First-principles data

crystal	case	method	remark	segregation energy at the most favorable segregation site, referenced to the lowest-energy bulk Mo site (negative means segregation is favorable) [eV]
B in bcc Mo (at the Σ3 (110) twist GB)	1.19 solute atoms per nm²	GGA-PBEsol	the same calculation in r2SCAN missed its lab check	-1.24